Calculated properties

Compound & System & Method & Remark & Arrhenius activation energy Ea with the adsorbed state as initial state, T = 400 °C [eV] & log10 of the first-order rate constant for reaction of the adsorbed species, in s⁻¹, at 400 °C & Base-10 logarithm of the per-site forward rate in s⁻¹ at 400 °C, assuming no reverse reaction \\
\hline
amorphous HfO2 film surface with an areal OH density of 6.7/nm² & reaction MoCl5 → MoCl4* + Cl* at a full inhibitor layer of acetylacetone (enol) (bound by Hacac + OH* → C5H7O2* + H2O; 3.3 per nm²), less one molecule per cell,, 1.19 nm² slab cell, gas phase at 10 Pa & transition-state theory on HSE06-D3(BJ)//r2SCAN+rVV10 & not checked against measurements; from a constrained structure, not a true saddle; its electronic state is in doubt; one patch of a glass that a learned potential made; the inhibitors move aside, over an unknown barrier; the top may be a constrained point on the way into the layer; with estimated vibrations & 0.10 & 11.3 & 3.3 \\